Computed values

According to ωB97M-V/SMD//B3LYP-D4, Si-O bond breaking by OH⁻(aq) in SiO₂ modeled as a SiF₃-OSiH₃ cluster (with 6 extra explicit water molecules and 1 M etchant, via an associative route) (remark: this method missed its lab check) has an Eel(TS4, H transfer) − Eel(separated reactants) of -101.8 kJ mol⁻¹, a ΔE_elec of adduct IM4 relative to the isolated reactants of -113.0 kJ mol⁻¹, a TS5 electronic energy for the Si–O scission step referenced to the reactants at infinite separation of -107.3 kJ mol⁻¹ and an electronic energy ΔE of the product complex referenced to the free reactants of -140.9 kJ mol⁻¹.